First-principles data

compound; space group; system; functional; result
TiRh2Si; I4/mmm; neutral Si vacancy, 32-atom cell, from the pure elements; DFT (r2SCAN); defect formation energy 2.01 eV
(11-20) trigonal NiPt2Si3Ti3 surface; P3m1; d_slab = 8.1 Å; hybrid DFT (HSE06); IP 4.23 eV